DFT results

Q: What does transition-state theory on r2SCAN+rVV10 give for the reaction O-H* + Ru(tmm)(CO)3 → O-Ru(CO)3(tmm·H)* (Ru(tmm)(CO)3 = tricarbonyl(trimethylenemethane)ruthenium) at a full inhibitor layer of butylphosphonic acid (bound by BuPO3H2 + OH* → PC4H10O3* + H2O; 5.4 per nm²) on OH-terminated amorphous Al2O3 (7.2 OH nm⁻²) (1.11 nm² supercell, gas pressure 10 Pa) (remark: not checked against measurements; a structure isn't fully relaxed; from a constrained structure, not a true saddle; one patch of a glass that a learned potential made; the reference layer relaxed to a lower form; the slab has a lower form; with estimated vibrations)?
A: The log10 of the attempt frequency for reaction from the adsorbed state in s⁻¹ at 250 °C is 12.0 and the log10 of the first-order rate constant for reaction of the adsorbed species, in s⁻¹, at 250 °C is -118.1.